Simulation summary

## ordered GaSe0.5S0.5, 2D sheet, -0.5% biaxial strain in its plane
LDA results
mean electron mass: 0.45 m_e

## Sr2HfTiO6 (C2/m)
optB88-vdW results
mean electron mass: 0.75 m_e

## ZnBiAlS4 (I-4)
LDA results
mean electron mass: 0.95 m_e

## NbReS4, 2D sheet, +2.4% biaxial strain in its plane
PBEsol results
mean electron mass: 1.25 m_e